With Boltzmann equation in PET-MAD, on a structure that the potential relaxed and DFT didn't, we obtain for TlLa2NbMo2O12 [C2/c, monoclinic] (temperature: 300) an average phonon thermal conductivity at 300 K from Boltzmann transport with an ML potential of 1.47 W/(m K), a MLIP-BTE lattice thermal conductivity κL in the best-conducting direction at 300 K of 1.72 W/(m K), a lattice contribution to the thermal conductivity at 300 K, minimized over direction (Boltzmann equation, ML interatomic potential) of 1.33 W/(m K), a highest-to-lowest directional ratio of lattice thermal conductivity κl at 300 K obtained by solving the BTE with a machine learning potential (MLP) of 1.29, a mean phonon thermal conductivity κph at 300 K for isotopically pure material (Boltzmann transport, machine-learned force field) of 1.48 W/(m K) and a mean frequency-normalised phonon linewidth at 300 K from MLIP-based Boltzmann transport of 2.95 %. With r2SCAN, we obtain for the (001) face of vanadium disilicide [Fddd, orthorhombic] a WF of 4.23 eV. As measured, VSi2 (P6222) has a work function of 3.2 eV (298 K). Calculations on the (10-11) face of TiNbN2 [P63/mmc, hexagonal] with r2SCAN yield a specific surface energy of 2.05 J/m^2. With r2SCAN, we obtain for Ti3MnCo4Sn3Sb [P-43m, cubic] a mean atomic volume of 17.0 Å3/atom. With Ziman's formula (on r2SCAN's electron-phonon coupling, with PBEsol's spin-orbit correction), we obtain for tantalum monophosphide [P-6m2, hexagonal] (spin-orbit: if heavy) a relative increase in electron-phonon resistivity with temperature at 300 K in r²SCAN (spin-orbit correction included, if any) of 0.411 % per K. Calculations on MgSi5P2 [P-4m2, tetragonal] with r2SCAN+rVV10 yield a mean atomic volume of 20.5 Å3/atom. Calculations on Mn3Pt [P63/mmc, hexagonal] with r2SCAN yield a modulus of rigidity (G) of 66 GPa and an elastic modulus of 167 GPa. With r2SCAN, we obtain for CrRh3O6 [Pc, monoclinic] (remark: the magnetic order is undecided) a maximum local moment m_max of 2.39 μ_B, a μ_0M_s of 0.34 T and an energetic preference for ferromagnetism over the lowest-lying alternative ordering of 0.0 meV per magnetic atom. Calculations on the (110) face of Li2MnF4 [P4122, tetragonal] with r2SCAN+U (remark: may be polar) yield a specific surface energy of 0.80 J/m^2. Calculations on Li2Ag [P6/mmm, hexagonal] with PBEsol yield a mean atomic volume of 15.6 Å3/atom. Calculations on Li2CrW2O8 [P-1, triclinic] with r2SCAN+U with the gap of HSE06, with independent particles yield a film k at 193 nm of 1.27 and a Re(ñ) of the film at 193 nm of 1.97. Calculations on MgZnSe2 [Pmc21, orthorhombic] with r2SCAN+rVV10 yield a modulus of rigidity (G) of 21 GPa and an elastic modulus of 57 GPa. With revTPSS, we obtain for Ca4Y2Pb2CO [P4/mmm, tetragonal] a density of 5.55 g/cm3 and a total density of states (TDOS) at EF of 0.05 per eV per atom. Calculations on LiIn2Ga4 [Fmmm] with r2SCAN, from the optical spectrum yield a ħω_p (Drude) of 5.01 eV. With r2SCAN, we obtain for AgScSe2 [Fd-3m, cubic] a K0 of 70 GPa. Calculations on AlTiN2 [P4/nmm, tetragonal] with r2SCAN+rVV10 yield an absolute reflectance anisotropy between polarizations at 633 nm of 36 points.